formula, symmetry, case, method, S vacancy formation energy E_vac at the surface [eV]
PbS3, Aea2, element: S, r²SCAN+rVV10, 0.11
LaPS, Pnma, "element: S, face: (0 0 1)", r²SCAN+rVV10, 4.25